Calculated properties

crystal, symmetry, functional, result
orthorhombic LaPTe, #62, r2SCAN + SOC, SOC-corrected r2SCAN band gap 0.61 eV
orthorhombic SrAu₂Sb, #63, r²SCAN, DOS(EF) 0.45 per eV per atom